* monoclinic Ru2Y3Zn4 [C2/m, no. 12], +3% isotropic strain within the (001) plane: PET-OMat-S (machine-learned potential) volume 20 Å³/atom
* cubic Cr5V3 [Im-3m, no. 229]: DFT-PBEsol cell parameter a 5.720 Å, crystallographic density D_x 7.325 g/cm3, mean nearest-neighbor separation 2.477 Å
* C12H12Br2Cl2CuN2 [P-1], +3% biaxial strain in the (001) plane: N12-SX maximum site-projected spin moment 0.598 μB
* Ni2CoIn2 [P3m1]: DFT (r2SCAN) (remark: doubtful: it includes the strain energy of another functional's geometry) formation energy from the elements 0.0 eV per atom
* Zr2Mo2CN3 [Imm2]: DFT (r2SCAN) N(E) within ~0.2 eV of E_F 0.439 states/eV per atom
* tetragonal BiGd4N4Sb [P4/mmm, no. 123]: PBEsol+SOC computed energy gap 0.0 eV
* orthorhombic Al5Ga6La3Sc [F222, no. 22]: DFT-PBEsol crystallographic density D_x 5.508 g/cm3, mean nearest-neighbor separation 2.700 Å, cell parameter a 6.030 Å, unit-cell parameter b 11.14 Å, cell parameter along the c axis 18.22 Å, ⟨d⟩ from the Al site to its 8 NNs 2.827 Å
* trigonal Co6N [P-31m, no. 162], spin-unpolarized: vdW-DF-C09 (remark: doubtful: it includes the strain energy of another functional's geometry) energy difference ΔE relative to the calculation started from ferromagnetic (FM) order 114.4 meV per Co atom